First-principles data

tetragonal AgBS<sub>2</sub> (space group No. 122) | PBEsol | reciprocal of the direction-averaged inverse hole effective mass: 0.705 m₀ | arithmetic mean of the Voigt and Reuss shear moduli: 21.52 GPa | Young's modulus (Voigt–Reuss–Hill average): 60.45 GPa | second-order elastic constant C<sub>11</sub>: 154.1 GPa | second-order elastic constant C<sub>12</sub>: 92.42 GPa | second-order elastic constant C<sub>13</sub>: 88.21 GPa
tetragonal TiTa<sub>2</sub> (space group No. 139) | LDA (VWN) | density of states within about 0.2 eV of the Fermi energy: 1.841 states/eV per atom | average v<sub>F</sub>: 3.308 10⁵ m/s
hexagonal LuCaNaH<sub>6</sub> (space group No. 174), pressure: 10 GPa | r2SCAN (remark: without LO-TO splitting) | highest-frequency Γ mode without LO–TO splitting: 1416 1/cm
orthorhombic PdKCsCl<sub>4</sub> (space group No. 47), under biaxial strain of -3% in the (001) plane | WC | theoretical energy band gap: 1.5 eV